First-principles data

At the DFT (r2SCAN) level, ordered Ga0.25Al0.75As (space group P6_3mc) shows a magnetic moment of 0.0 Bohr magnetons per atom.
According to HSE06+D3, AgSi2As3 (space group Cc) has a magnetic moment of 0.0 Bohr magnetons per atom.
According to DFT (r2SCAN), Nb3MnSe6 (space group P6_322) has a magnetic moment of 0.4 Bohr magnetons per atom.
According to r²SCAN+rVV10, SnCa4Te5 (space group C2/m) has a magnetic moment of 0.0 Bohr magnetons per atom.